Calculated properties

- MoVTi₂N₄ [P-6m2, no. 187]: r2SCAN density of states within about 0.2 eV of the Fermi level 0.528 states/eV per atom
- TaZr₂C₃ [P-3m1, no. 164]: PBEsol density of states within about 0.2 eV of the Fermi level 0.253 states/eV per atom